Calculated properties

| Compound | System | Functional | Result |
|---|---|---|---|
| gaseous AuMe2⁻ | singlet, anion of: dimethylgold | ωB97X-D3(BJ) | Au Hirshfeld charge -0.06 e; Hirshfeld group charge of each methyl ligand -0.47 e |
| gaseous AuCl⁻ | doublet, anion of: gold monochloride | ωB97X-D3(BJ) | Au Hirshfeld charge -0.43 e; Cl Hirshfeld charge -0.57 e; Hirshfeld spin population ρ_spin(Au) 0.85; Hirshfeld spin population ρ_spin(Cl) 0.15 |